DFT results

compound; symmetry; functional; remark; magnetic moment [μB/atom]
YScNi₂; #225; GGA-PBE; -; 0.00
SmNi₄Sb; #65; GGA-PBEsol; 4f moments left out; 0.00
defect chalcopyrite zinc aluminum telluride; -; r²SCAN; -; 0.00
BaCaBi; #139; GGA-PBE; -; 0.00
BaCo₂Ge₂; #139; GGA-PBE; -; 0.00
strontium dichloride; #113; r2SCAN+rVV10; -; 0.00
Na₂TaNbO₆; #146; r²SCAN; -; 0.00
beta-lead(IV) oxide; #136; r²SCAN; -; 0.00